LiCo(CO3)(PO4) in P21 / r²SCAN+U / Co quadrupolar coupling magnitude: 154 MHz / Co NQR frequency ν_NQR (highest line): 32.8 MHz / electric field gradient Vzz at C: 2.57 ×10²¹ V/m² / EFG asymmetry parameter η at the C site: 0.72 / electric field gradient Vzz at P: 0.62 ×10²¹ V/m² / EFG asymmetry parameter η at the P site: 0.93